DFT results

When Ti on Hf's site next to a vacancy of O in monoclinic HfO2 (P21/c) (charge 0, spin 1, on the O site with 3 Hf at a mean 2.08 Å, about C1 symmetry, nucleus: Hf with 6 O at 2.01 to 2.24 Å, 3.35 Å from the atom with the most spin) is calculated with PBEsol on HSE06 geometries (remark: hardly checked against measurements for such a metal; the isotropic part lacks core polarization), the isotropic ¹⁷⁷Hf hyperfine coupling a is 25.8 MHz and the axial ¹⁷⁷Hf hyperfine coupling b (A∥ = a + 2b) is 4.04 MHz.